{"formula": "O vacancy near the amorphous HfO2/amorphous InGaZn4O7 interface", "case": "mixed Hf/Zn coordination (2 Hf, 1 Zn), 0.2 Å inside a-HfO2 from interface 1", "xc": "HISS", "remark": "one site in one model; one charge is only metastable; includes a wider rearrangement of the stack; not converged with the cell's size; the same calculation in HSE06 missed its lab check", "defect level (+1/0) above EV of a-InGaZn4O7 [eV]": 4.39}
{"formula": "V_O with 2 added H near the a-Al2O3/a-InGaZn4O7 interface", "case": "6.4 Å into the a-InGaZn4O7 from interface 1", "xc": "r²SCAN", "remark": "one site in one model; one charge is only metastable; the glass itself may hold the carrier; the passivant doesn't stay bonded at the defect; a nearby site is lower; a lower state of another sort isn't counted; includes a wider rearrangement of the stack; the same calculation in HSE06 missed its lab check", "defect level (+2/0) above EV of a-InGaZn4O7 [eV]": 1.86}